Simulation summary

PET-OMat-S (machine-learned potential) gives SrCa₂Ag (P4mm) a lowest optical phonon at the zone centre (negative if imaginary) of 66.89 cm⁻¹. r2SCAN meta-GGA gives Cd₇Se₃Te₄ (R3m) a calculated smallest direct gap of 0.619 eV. SevenNet-0 (machine-learned potential) predicts that Zr₂CrN (R3̄m) has a bulk modulus of 103 GPa. HISS predicts that Zr2WIn (P4/mmm) has a volume of 20.4 Å³ per atom. vdW-DF3-opt1 gives Cu₂ZrP₂ (P3̄m1) (+4.5% [0001] uniaxial strain) a calculated band gap of 0.00 eV. HSE06 hybrid DFT gives BaMg₂Cu₂ (I4/mmm) a calculated band gap of 0.00 eV. DFT (PBEsol) predicts that LuBiO₄ (C2/c) has a hole mass (harmonic mean over directions) of 2.497 m_e, a shear modulus (Hill average) of 57.24 GPa, a Young's modulus (Hill average) of 151.6 GPa, a Poisson's ratio (Hill average) of 0.324, a longitudinal speed of sound in a polycrystal of 4.731 km/s and a transverse speed of sound in a polycrystal of 2.414 km/s. PET-OMat-S (machine-learned potential) gives La₂AuCuGe₂ (P6̄m2) a volume of 23.2 Å³ per atom.